| formula | symmetry | system | theory | calculated E$_g$ [eV] |
|---|---|---|---|---|
| Ti$_6$W$_5$Al | Immm | [100] axis strained by +3%, remaining dimensions unchanged | TM | 0.00 |
| rhombohedral BiAlO3 | R3c | +1.2% uniaxial strain along [11-20] | LDA | 2.87 |